Simulation summary

At the GGA-PBEsol level, Fe in Im-3m (in shear on (110) along [1-10], other stresses relaxed) shows a cell magnetic moment M_tot (1 atoms, 17.5% shear strain) of 2.16 Bohr magnetons, a cell magnetic moment M_tot (1 atoms, 21% shear strain) of 2.17 Bohr magnetons and a cell magnetic moment M_tot (1 atoms, 24.5% shear strain) of 2.16 Bohr magnetons.
According to r²SCAN, an ordered alloy formed by replacing 1 out of every 8 Al atoms with Ca in AlN in P6_3mc, hexagonal (wurtzite structure, neutral Al7CaN8 cell of symmetry Cm, in shear on (10-10) along [-12-10], other stresses relaxed) (remark: the cell distorts with no load, and only one orientation of that was followed) has a cell magnetic moment M_tot (16 atoms, 0% shear strain) of 1 Bohr magnetons, a cell magnetic moment M_tot (16 atoms, 1.4% shear strain) of 1 Bohr magnetons, a cell magnetic moment M_tot (16 atoms, 3.5% shear strain) of 1 Bohr magnetons, a cell magnetic moment M_tot (16 atoms, 7% shear strain) of 1 Bohr magnetons, a cell magnetic moment M_tot (16 atoms, 10.5% shear strain) of 1 Bohr magnetons and a cell magnetic moment M_tot (16 atoms, 14% shear strain) of 1 Bohr magnetons.